Computed values

W on Ga's site with added H near the interface of amorphous Al2O3 on β-Ga2O3(-201), 0.3 Å into the β-Ga2O3 from interface 1 by HISS (remark: one site in one model; a metastable level in HSE06; the passivant doesn't stay bonded at the defect; not checked against measurements) => (+3/+2) trap energy level above the β-Ga₂O₃ valence band (E_T − E_V) 3.87 eV, (+2/+1) trap energy level above the β-Ga₂O₃ valence band (E_T − E_V) 4.35 eV
oxygen vacancy near the a-SiO₂/β-Ga₂O₃(-201) interface, at a depth of 5.7 Å in amorphous SiO₂ from interface 1, 2-fold coordinated by Si by HISS (remark: one site in one model; a metastable level in HSE06; not converged with the cell's size; the same calculation in HSE06 missed its lab check) => (+2/+1) trap energy level above the β-Ga₂O₃ valence band (E_T − E_V) 3.46 eV